Simulation summary

DFT (PBEsol) predicts that a sheet of ZrSeTe (remark: without LO-TO splitting) has a top zone-centre optical mode of 248 1/cm.
DFT (PBEsol) predicts that La$_{2}$Co$_{3}$ [Cmce, orthorhombic] (ε$_{biax}$ = +2% in the (001) plane, all other strains zero) has a ⟨d$_{NN}$⟩ of 2.614 Å, a shortest center-to-vertex distance in the La coordination polyhedron of 2.930 Å and a d$_{max}$ from La to its first coordination shell of 3.672 Å.
PBE+D3(BJ) gives WTiSe$_{2}$Te$_{2}$ [P$\bar{6}$m2, hexagonal] a mean atomic volume of 22 Å3/atom.
Stillinger-Weber (force field) predicts that HgZn$_{4}$S$_{3}$Se$_{2}$ [Cm, monoclinic] has a bulk modulus K of 77 GPa.
MACE-MPA-0 (machine-learned potential) predicts that CsTi$_{2}$P$_{2}$ [I4/mmm, tetragonal] (remark: without LO-TO splitting) has a top zone-centre optical mode of 313 1/cm.
r2SCAN meta-GGA gives WMoN2 [Pmc21] (-1.5% biaxial strain in the (100) plane) a d$_{max}$ from Mo to its first coordination shell of 2.204 Å and an out-of-plane strain ε$_{⊥}$ for the (100) orientation of 1.028 %.
WC+U predicts that NaFeO$_{2}$ [C2/m, monoclinic] has a largest local magnetic moment (spin contribution) of 4.164 Bohr magnetons. Experimentally, NaFeO2 (β, Pna21) has an ordered moment of 4.2 μB (for Fe, 290 K).
DFT (PBE) predicts that an isolated sheet of Sb₂SSeTe (biaxially strained in plane by +3%) (remark: doubtful) has a VBM depth below vacuum of 5.2 eV.
DFT (PBEsol) gives zinc-blende ZrC [F$\bar{4}$3m, cubic] a heat of formation of -0.2 eV per atom. Measurements on ZrC (NaCl type, Fm-3m) find a formation enthalpy of -45 kcal/mol.
AM05 gives CoNi$_{2}$Pd$_{2}$ [R3m, rhombohedral] (lattice parameters set to CoNi$_{2}$Cu$_{2}$ values) a DOS near E$_{F}$ (about ±0.2 eV) of 1.113 states/eV per atom, a DOS spin polarization near E$_{F}$ of -63.35 % and a largest local magnetic moment (spin contribution) of 1.700 Bohr magnetons.
DFT-LDA predicts that In$_{3}$ClBr$_{2}$ [P$\bar{6}$m2, hexagonal] has a bulk modulus K of 20 GPa.
DFT (PBEsol) predicts that TiMo$_{3}$Al$_{2}$C$_{2}$ [P3m1, trigonal] (+2% strain applied along the [0001] axis) has an average strain perpendicular to the loading direction of -0.539 %.
SCAN predicts that Ti$_{8}$C$_{5}$ [R$\bar{3}$m, rhombohedral] (remark: doubtful: the average over energy may be far from the value at the Fermi level itself, and can even change the other way) has a DOS near E$_{F}$ (about ±0.4 eV) of 0.458 states/eV per atom.
DFT (PBEsol) predicts that ZrO$_{2}$ [P4$_{2}$/nmc, tetragonal] (applied [110]–[001] shear of +1.12%) has an electron effective mass m* of 0.77 m0.
HSE06@PBE predicts that CsO [Immm, orthorhombic] (biaxial ε$_{∥}$ = +2%, (100) plane) has a calculated smallest direct gap of 3.495 eV.
r2SCAN meta-GGA predicts that Hf$_{3}$Cu$_{4}$Ge$_{2}$ [P$\bar{6}$2m, hexagonal] (+2.4% strain applied along the [11$\bar{2}$0] axis) has a lattice constant a of 6.354 Å, a cell parameter along the c axis of 3.934 Å, a calculated density of 11.14 g/cm³, a ⟨d$_{NN}$⟩ of 2.517 Å, a shortest center-to-vertex distance in the Hf coordination polyhedron of 2.609 Å and a d$_{max}$ from Hf to its first coordination shell of 3.393 Å.
optB88-vdW gives 2H-WTe$_{2}$ a G$_{H}$ of 25.90 GPa, a Hill Young's modulus E$_{H}$ of 63.13 GPa, an elastic stiffness coefficient c$_{11}$ of 124.3 GPa, an elastic stiffness coefficient c$_{12}$ of 30.12 GPa and an elastic stiffness coefficient c$_{13}$ of 10.94 GPa. Experiment gives WTe2 (Pmn21) a Young's modulus of 149.1 GPa (monolayer).
MACE-MPA-0 (machine-learned potential) gives Hf$_{3}$CN$_{2}$ [I4/mmm, tetragonal] a bulk modulus K of 291 GPa.
WC predicts that Ba$_{2}$BiTaO$_{6}$ [C2/m, monoclinic] (biaxial ε$_{∥}$ = -1.5%, (100) plane) has a mean atomic volume of 15 Å3/atom.
DFT (PBEsol) predicts that SnO2 [Fd-3m] has a calculated density of 5.585 g/cm³, a ⟨d$_{NN}$⟩ of 2.108 Å, a lattice constant a of 8.950 Å and a mean distance d$_{avg}$ of the 3 nearest atoms from the O site of 2.108 Å. Experiment gives SnO2 (cassiterite, P42/mnm) a density of 6.99 g/cm³ (pure material).
DFT (PBEsol) predicts that Ta2O5 [Cmmm] (started as Cmmm) (remark: doubtful) has a static dielectric constant κ of 127. As measured, Ta2O5 (amorphous) has a static permittivity of 25.
revTPSS predicts that Sc2GeHfO7 [Cm] (-1% biaxial strain in the (001) plane) (remark: doubtful) has a hole effective mass m$_{h}$* harmonically averaged over directions of 2.644 m0.
r2SCAN meta-GGA predicts that PdNi7Ge4Si4 [Pm] (+2.25% biaxial strain in the (001) plane, other dimensions held) has a DOS near E$_{F}$ (about ±0.4 eV) of 0.318 states/eV per atom, a strain energy E$_{s}$ of 13.12 meV/atom and a mean in-plane normal stress in the tension-positive convention of 6.759 GPa.
rev-vdW-DF2 gives Sn3CdO4 [C2/m] (+1.2% biaxial strain in the (001) plane) a lattice constant a of 4.956 Å, a cell length b of 4.688 Å, a cell parameter along the c axis of 23.09 Å, a calculated density of 6.603 g/cm³, a ⟨d$_{NN}$⟩ of 2.201 Å and a shortest center-to-vertex distance in the Sn coordination polyhedron of 2.156 Å.
DFT (PBEsol) predicts that AuSbS$_{2}$ [P3m1, trigonal] has a calculated density of 6.303 g/cm³, a ⟨d$_{NN}$⟩ of 2.443 Å, a lattice constant a of 4.458 Å, a cell parameter along the c axis of 5.861 Å and a mean distance d$_{avg}$ of the 4 nearest atoms from the Sb site of 2.562 Å.
MACE-MPA-0+D3(BJ) (machine-learned potential) gives Mg7SiN6 [Ibam] (-1.6% biaxial strain in the (001) plane) a mean atomic volume of 11 Å3/atom.
r²SCAN+D3(BJ) predicts that trigonal Se [P3$_{2}$21, trigonal] (6 GPa) has a calculated band gap of 0.4 eV. As measured, Se (hexagonal, P3121) at ambient pressure has a band gap of 1.74 eV (300 K, direct).
PBE+D3(BJ) predicts that SbSeI [Pnma] (+2.4% biaxial strain in the (100) plane, other dimensions held) has a strain energy E$_{s}$ of 5.579 meV/atom and a mean in-plane normal stress in the tension-positive convention of 1.171 GPa.
PET-MAD-S 1.6 (machine-learned potential) gives TaVN$_{2}$ [Pmm2, orthorhombic] (remark: without LO-TO splitting) a top zone-centre optical mode of 667 1/cm.
DFT (PBEsol) gives beta-Si$_{3}$N$_{4}$ (biaxial ε$_{∥}$ = +1.2%, (0001) plane) an out-of-plane strain ε$_{⊥}$ for the (0001) orientation of -0.477 %.
DFT (PBE) predicts that Ta$_{4}$MnP [P4/mcc, tetragonal] has a mean atomic volume of 16 Å3/atom.
MACE-MPA-0 (machine-learned potential) gives TaNbP2 [P3m1] an elastic stiffness coefficient c$_{44}$ of 73.24 GPa, a Poisson's ratio ν$_{H}$ in the Hill approximation of 0.277, a speed of sound (longitudinal, polycrystalline) of 5.474 km/s, a polycrystalline transverse sound velocity of 3.039 km/s and a Debye temperature derived from elastic moduli of 401.9 K.